Computed values

Within SG4, Cd₄BeS₄Se (R3m, #160) is found to have a computed E_gap of 0.87 eV. Within MS2, HfTaAsP (P6₃mc, #186) is found to have a computed E_gap of 0.00 eV. Within PET-MAD-S 1.6 (machine-learned potential), Zn2Hg2SeTe3 (P3m1) is found to have a cell volume per atom of 30.5 Å^3/atom. CaV2O6 (C2/m) was studied in HSE, where its computed E_gap equals 4.51 eV. Within r²SCAN, ZnRu₂B₂ (P4/mbm, #127) (lattice fixed to that of MgRu₂B₂) is found to have a computed E_gap of 0.00 eV. Within MACE-MPA-0 (machine-learned potential), TiCo₂Al₂ (I4/mmm, #139) (at 6 gigapascals) (remark: doubtful: it relaxed to a cell whose proportions differ from the given one's by over 8%) is found to have a cell volume per atom of 13.0 Å^3/atom. ordered Cd₀.₃₇₅Mg₀.₆₂₅S₀.₇₅Se₀.₂₅ (P3m1, #156) was studied in MACE-MPA-0 (machine-learned potential), where its wavenumber of the lowest-lying optical phonon at the Brillouin zone centre (negative if imaginary) equals 20.89 1/cm. LiBaSb (P6̄m2, #187) was studied in GGA-PBEsol, where its B0 equals 32 GPa. Within WC, InSn (P4/mmm, #123) (remark: doubtful) is found to have a mean Fermi velocity ⟨vF⟩ of 10.19 10⁵ m/s. B₅P₃AsSb (R3m, #160) was studied in PBE0, where its computed E_gap equals 1.48 eV. Within rigid-ion Morse (force field), Ca₂Si₃O₈ (C2/m, #12) (remark: doubtful: it relaxed to a cell whose proportions differ from the given one's by over 8%) is found to have a cell volume per atom of 11.4 Å^3/atom. Within r2SCANh, InAl₂P₂Sb (I4̄m2, #119) (at 8 gigapascals) is found to have a computed smallest valence-to-conduction band gap at the same k-point of 1.863 eV. Within r²SCAN, InAl₂NAs₂ (Cm, #8) (at 12 gigapascals) is found to have a longest center-to-vertex distance in the N coordination polyhedron of 2.164 Å and a volumetric strain of -10.15 %. CsRbPdS2 (Imm2) was studied in HSEsol, where its computed E_gap equals 2.20 eV. Ba₂CuZnGa₂ (P6̄m2, #187) was studied in optB88-vdW, where its cell volume per atom equals 28.5 Å^3/atom. TiW₂ (Fd3̄m, #227) was studied in AM05, where its cell volume per atom equals 16.7 Å^3/atom. ordered CdSe₀.₄Te₀.₆ (R3m, #160) was studied in DFT-LDA, where its cell volume per atom equals 31.1 Å^3/atom. Within MACE-MPA-0 (machine-learned potential), MnRhTe (F-43m) is found to have a G_VRH of 35.09 GPa, a polycrystalline Young's modulus (Hill) of 95.90 GPa, an elastic constant C11 of 157.5 GPa, an elastic constant C12 of 101.0 GPa, an elastic constant C44 of 40.55 GPa and a Hill-averaged Poisson ratio of 0.367. Within PET-MAD-S 1.6 (machine-learned potential), GaNbO₄ (C2/m, #12) (+4.5% (010) biaxial strain) is found to have a wavenumber of the lowest-lying optical phonon at the Brillouin zone centre (negative if imaginary) of 102.8 1/cm. Al₂CO (I4̄2d, #122) was studied in WC, where its cell volume per atom equals 11.3 Å^3/atom. TiSnPtTe₆ (P3m1, #156) was studied in r²SCAN, where its average DOS within approximately ±0.2 eV of the Fermi level equals 0.404 states/eV per atom. Within HSE, epsilon-Mn₄N (at 12 gigapascals) is found to have an average DOS within approximately ±0.2 eV of the Fermi level of 0.542 states/eV per atom, a near-EF spin polarization of -76.48 % and a max. atomic spin moment ms of 4.122 Bohr magnetons. In experiments on Mn4N (perovskite type, Pm-3m) at ambient pressure, the ordered moment is 0.9 μB (for Mn, Mn(f) site, antiparallel to Mn(e)). ordered Mg₀.₆₂₅Hg₀.₃₇₅S (P3m1, #156) was studied in PET-OMat-S (machine-learned potential), where its elastic constant C44 equals 17.20 GPa, its Hill-averaged Poisson ratio equals 0.348, its polycrystalline longitudinal sound velocity equals 4.306 km/s, its polycrystalline transverse sound velocity equals 2.076 km/s and its Debye temperature derived from elastic moduli equals 239.2 K. Within PET-OMAD-S (machine-learned potential), LiAgGa₂Te₄ (I4̄, #82) is found to have a B0 of 36 GPa.